{"compound": "Ce-doped monoclinic HfO2 (P21/c) with 6.25% of cation sites substituted", "system": "stress-free, Hf30Ce2O64 SQS supercell, one configuration", "method": "DFT-LDA", "pseudocubic short-axis length [Å]": 5.079, "length of the middle pseudocubic axis [Å]": 5.163, "longest pseudocubic lattice constant [Å]": 5.238}
{"compound": "Ce-doped tetragonal Hf0.5Zr0.5O2 (P42/nmc) with 37.5% of the cation sites substituted", "system": "stress-free, Ce12Hf10Zr10O64 SQS supercell, one configuration", "method": "DFT (PBEsol)", "pseudocubic short-axis length [Å]": 5.195, "length of the middle pseudocubic axis [Å]": 5.199, "longest pseudocubic lattice constant [Å]": 5.253}
{"compound": "P21/c HfO2 co-doped with 6.25% La and 6.25% Y on the cation sublattice, charge-compensated by vacancies on 3.12% of O sites", "system": "stress-free, Hf28La2Y2O62 SQS supercell, one configuration", "method": "r2SCAN meta-GGA", "remark": "not checked against measurements", "pseudocubic short-axis length [Å]": 5.156, "length of the middle pseudocubic axis [Å]": 5.227, "longest pseudocubic lattice constant [Å]": 5.322}
{"compound": "polar Pca2₁ phase of Hf0.5Zr0.5O2 with 6.25 cat.% Sc and compensating vacancies on 1.56% of O sites", "system": "in-plane cell vectors of the polar phase's (111) plane scaled by +2% biaxial strain, own orientation of lowest energy, one special quasi-random Hf15Zr15Sc2O63 cell", "method": "DFT-LDA", "remark": "not checked against measurements", "pseudocubic short-axis length [Å]": 5.033, "length of the middle pseudocubic axis [Å]": 5.062, "longest pseudocubic lattice constant [Å]": 5.226}